First-principles data

## film of BaF2(110) (Fm-3m) on GaO2H(100) (Pnma)
r2SCAN+rVV10 results
separation work: 0.440 J m⁻²
shortest interatomic distance across the interface: 2.70 angstrom
interface dipole: -0.689 eV